formula & symmetry & case & method & remark & E$_{surf}$ [J/m²] \\
\hline
MgGaAlO$_{4}$ & No. 74 & (001) surface & r2SCAN meta-GGA & may be polar & 2.28 \\
CrTe$_{7}$O$_{16}$ & No. 1 & (010) surface & r2SCAN meta-GGA & - & 0.56 \\
Mg3Ni2 & P4132 & (221) surface, no spin & r2SCAN meta-GGA & - & 1.14 \\
W$_{2}$O$_{3}$(BO$_{3}$)$_{2}$ & No. 167 & (0001) surface & r2SCAN meta-GGA & - & 0.04 \\
Si$_{2}$O$_{3}$Se & No. 8 & (010) surface & r²SCAN+rVV10 & - & 1.64 \\
Pt$_{3}$B & No. 182 & (11$\bar{2}$0) surface & RPBE & - & 1.12 \\
NbIn$_{32}$Sn$_{16}$Te$_{15}$ & No. 81 & (102) surface & r²SCAN+rVV10 & perhaps lowered by a distortion & 0.48 \\
MgSb$_{2}$O$_{6}$ & No. 150 & (30$\bar{3}$2) surface & r²SCAN+rVV10 & - & 1.69 \\
KNbO2 & P63/mmc & (0001) surface & r2SCAN meta-GGA & - & 0.47 \\
MgAs & No. 61 & (012) surface & r2SCAN meta-GGA & - & 0.67 \\
Sc2AgZn & Fm-3m & (110) surface & r2SCAN meta-GGA & - & 1.34 \\
Pt6Al3Ge2Si & P21 & (001) surface & r2SCAN meta-GGA & - & 0.85 \\
Hf$_{2}$Tl$_{2}$N & No. 164 & (0001) surface & r2SCAN meta-GGA & - & 0.27 \\
Rb$_{8}$Pd$_{3}$PtGe$_{4}$O$_{16}$ & No. 81 & (110) surface & r2SCAN meta-GGA & may be polar & 0.42 \\
Ba12Zn11PdZr2S28 & Fmm2 & (010) surface & r2SCAN meta-GGA & - & 0.57 \\
ZrCoGa$_{2}$Al$_{3}$ & No. 65 & (111) surface, without spin polarization & r2SCAN meta-GGA & - & 1.38 \\
Y2C & P-3m1 & (01-13) surface & r2SCAN meta-GGA & - & 0.95 \\
NbFeSi2 & Pbam & (110) surface & r2SCAN meta-GGA & - & 2.07 \\
CaLaN$_{3}$ & No. 8 & (20$\bar{1}$) surface & r2SCAN meta-GGA & - & 0.94 \\
MoC & No. 71 & (105) surface & GGA-PBEsol & - & 2.82 \\
Ba$_{16}$GdSc$_{15}$O$_{40}$ & No. 6 & (001) surface & r2SCAN meta-GGA & - & 0.95 \\
BaCuSi & No. 198 & (110) surface & GGA-PBEsol & - & 0.78 \\
IrO3 & Im-3 & (110) surface, another cut & r2SCAN meta-GGA & - & 0.70 \\
LaIr2Si2 & I4/mmm & (105) surface & GGA-PBEsol & - & 1.77 \\